First-principles data

Within r2SCAN+rVV10 on r2SCAN geometries, an Co atom inserted into amorphous Y2O3 (ensemble mean over amorphous models, lowest-energy site in each) (remark: not checked against measurements; a learned potential made the glass) is found to have a transition level above valence band (+3/+2) of 0.97 eV, a transition level above valence band (+2/+1) of 1.98 eV and a transition level above valence band (+1/0) of 3.19 eV.
A Mn interstitial in tetragonal PbTiO3 was studied in DFT-HSE06 (remark: a lower state may be missing; this method missed its lab check on levels), where its zero phonon line (hole capture at charge +2) equals 1.90 eV, its relaxation energy (hole capture at charge +2) equals 0.54 eV, its mean phonon energy (hole capture at charge +2) equals 49 meV, its lower bound on the Huang Rhys factor (hole capture at charge +2) equals 11.2, its classical barrier to nonradiative capture (hole capture at charge +2) equals 0.85 eV and its emission peak if radiative (hole capture at charge +2) equals 1.36 eV.
A defect pair of substitutional Al and substitutional Se in Si-I (ground-state configuration in each charge state) was studied in DD-r2SCAN, where its relaxation volume (charge 0) equals 8.8 Å³, its slope of the formation energy with tensile biaxial strain in the (001) plane (charge 0) equals -68 meV/%, its slope of the formation energy with tensile strain under uniaxial stress along [110] (charge 0, minimum over orientations) equals -51 meV/% and its slope of the formation energy with tensile strain under uniaxial stress along [110] (charge 0, maximum over orientations) equals -13 meV/%.
Within r2SCAN on HSE06 geometries, B-site Cu in c-BN (charge +1, spin 3/2, about Td symmetry, nucleus: B with 4 N at 1.55 to 1.56 Å, 5.13 Å from the atom with the most spin, mean of 12 alike) (remark: in a test radical the isotropic part was over 25% off the all-electron value) is found to have an isotropic ¹¹B hyperfine coupling a of 0.00 MHz and an axial ¹¹B hyperfine coupling b (A∥ = a + 2b) of 0.31 MHz.
Within LAK on r2SCAN geometries, InAs (F-43m) at a substitutional Sn doping level of 5.6×10²⁰ cm⁻³ (As-site dopant fraction x = 3.12%) (regular array of uncharged dopant atoms, r2SCAN+rVV10-optimized cell of the undoped host, spin-orbit effects omitted) (remark: not checked against measurements) is found to have a spectral weight kept by the unfolded band (at the Fermi surface) of 59 %, a share of the band on Sn (at the Fermi surface) of 18 % and a share of the band on the replaced atom before doping (at the Fermi surface) of 2.3 %.
A Ta atom (bonded to 5 F, and to Ni of the surface) of intact adsorbed TaF5 on bare Pnma-NiSi(010) (shortest cell edge along b) (at a coverage of 0.89/nm²) was studied in r2SCAN ΔSCF on r2SCAN+rVV10 geometries (remark: its lab check passed, but had no case like this; the thin slab distorts; the surface is metastable, as it has a lower form; partly dissociated, with a bond stretched by over 18%; its calibration, in a metal, may not carry over; at best metastable, as a reacted form is lower; less sure for a transition metal in a compound), where its core-level Ta 4f7/2 binding energy (from the Fermi level, calibrated to one measured line) equals 26.37 eV.
one F atom on a free-standing h-BN sheet, one layer thick, with a 21.8° tilt boundary of pentagonal and heptagonal rings containing B–B bonds (faces of the relaxed defect differ, and one is labelled the upper face) was studied in HSE06-D3(BJ) on r2SCAN+rVV10 geometries (remark: r2SCAN+rVV10 missed the one such barrier measured; bonds of the sheet break open; partly strain, at r2SCAN+rVV10's lattice constant), where its barrier to pass through the sheet from where it lands (from above) equals 3.40 eV, its barrier to pass through the sheet from where it lands (from below) equals 3.03 eV, its energy relative to the free atom (at the transition state for passing through) equals 0.29 eV, its energy relative to ½ F2 (at the transition state for passing through) equals 1.05 eV and its energy relative to an adatom on the pristine sheet (at the transition state for passing through) equals 1.38 eV.
Within optB88-vdW//rev-vdW-DF2, the reaction Co(EtCp)2(g) + 28 H2O(g) → Co(s) + 14 CO2(g) + 37 H2(g) (remark: this method missed its lab check, putting depositions too far uphill) is found to have an electronic reaction energy of 11.72 eV, a reaction free energy with each gas at 1 bar (200 °C) of -5.90 eV, a reaction free energy with each gas at 1 bar (300 °C) of -8.21 eV and a reaction free energy with each gas at 1 bar (400 °C) of -10.63 eV.
the surface step Ti(C6H6)2* → Ti(C6H6)* + C6H6* on Si-terminated C54-TiSi2(111) with a preadsorbed N(CH3)2 coverage of 3.9 nm⁻² (in-plane cell area 1.82 nm²) was studied in rev-vdW-DF2 (remark: this method missed its lab check on clean surfaces' barriers; the barrier may be too high, as the path starts above the reactants' lowest state; the layer rearranges into a higher form than its reference, and a lower one may exist; the search may have missed a lower arrangement of the layer; DFT didn't follow the whole path), where its activation barrier from the adsorbed reactant equals 2.12 eV and its energy of the transition state relative to the gas-phase reactant equals 1.60 eV.
A Si dangling bond (backed by three Si, a centre of the Pb family) with added F near the interface of HfO2 over a SiO2 interfacial layer on Si(110) (depth 0.6 Å in the Si, lower (110) face against SiO2, interface 4) was studied in DFT-HSE06 (remark: one site in one model; shallow levels aren't counted; a lower structure may be missing), where its stable charge across the gap of Si equals 0.00 e.
A Ga atom (bonded to 4 O; 3.95 Å from the defect) at an O vacancy with two H 3.6 and 3.9 Å away (charge +2; as one H on metal and a hydroxyl; the missing O was bonded to 1 In and 3 Zn; the metals nearest to the vacant site are Zn at 1.7 Å, Zn at 2.2 Å, Zn at 2.2 Å, In at 2.5 Å and Zn at 3.0 Å) in amorphous In-Ga-Zn oxide (In:Ga:Zn = 2:1:3) was studied in DFT-r2SCAN (remark: not checked against measurements; a learned potential made the glass; without the cell's charged background, about 0.2 eV higher per unit of positive charge; with the core hole its sign may differ), where its initial-state Ga 1s binding-energy shift (relative to its element's mean in the defect-free film) equals 0.30 eV and its initial-state Ga 1s binding-energy shift (relative to the same atom without the defect) equals -0.03 eV.
Within ωB97X-D3(BJ), the reactant complex of the gas-phase ligand exchange Ti(N(CH3)2)4 + SiH2Cl2 → TiH(N(CH3)2)3 + SiHCl2N(CH3)2 (multiplicity = 1) is found to have an entropy at 298 K and 1 bar relative to the separated reactants of -208.1 J/(mol K), a Ti-Cl distance (additional bond between the two reactants) of 2.48 Å, a Ti-Cl Mayer bond order (additional bond between the two reactants) of 0.71 and a total Hirshfeld charge on the first reactant's atoms of 0.21 e.